formula	symmetry	method	enthalpy of formation [eV/atom]
EuOBr	P4/nmm	r²SCAN+rVV10	-2.75